Simulation summary

H at the Σ13 (510) symmetric tilt boundary with a [001] tilt axis in bcc molybdenum, interstitial site, solute coverage 1.32 atoms/nm² / PBEsol + Landauer transport (remark: the same calculation in r2SCAN missed its lab check on pure metals' clean boundaries; may not be converged) / excess specific resistance relative to the clean boundary: -0.029 fΩ m² / RA product: 0.531 fΩ m² / average reflection probability R: 40.3 % / Landauer conductance divided by cross-sectional area: 0.7589 ×10¹⁵ S/m²